1. WMoSi4 [Cmmm], (100) surface, 9.1 Å film: DFT (PBE) average nearest-neighbor distance ⟨d$_{NN}$⟩ 2.542 Å, z$_{max}$ − z$_{min}$ of the slab's atomic positions 6.886 Å, minimum atomic pair distance r$_{min}$ 2.516 Å
2. In2Al3P5 [Imm2], (100) surface, 4.0 Å film: DFT (PBE) ionization potential (IP) 5.71 eV